DFT results

Task: estimate the r2SCAN+rVV10 result for a (001)-oriented Ge1 S3 Sn1 surface (#11).
Answer: ionization potential (IP) 5.6 eV

Q: What does r2SCAN give for Au1 Zn1 (#198)?
A: The mass density is 13.72 g/cm³, the energy above the lowest-energy combination of other phases is -29 meV/atom, the atomisation energy per atom is 2.68 eV per atom and the total density of states (TDOS) at EF is 0.27 per eV per atom.

Q: What does r2SCAN give for Mo1 Te4 Ti2 (#11)?
A: The mean atomic volume is 25 Å3/atom.

Task: estimate the r2SCAN result for In1 Ni2 Pd9 Se2 (#123).
Answer: formation energy from the elements -0.2 eV per atom